Calculated properties

molybdenum nitride (Mo3N2) in No. 71 / r²SCAN+rVV10 / average volume per atom 11.1 Å³/atom
Hf7ZrO16 in P1 / HSE06 hybrid DFT / calculated Eg^SOC 5.88 eV